With hybrid DFT (HSE06), we obtain for magnesium on the bismuth site (Mg_Bi) in AtBi2LuO4 [P4/mmm] (1 out of 8) (remark: doubtful) a M_tot per cell of 0.000 μB and a maximum site-projected spin moment of 0.000 μB.

Calculations on cobalt on the zinc site (Co_Zn) in stannite Cu2GeTe4Zn (1 out of 4) with SCAN+rVV10 (remark: doubtful: it includes the strain energy of another functional's geometry) yield a substitutional energy of 0.83 eV.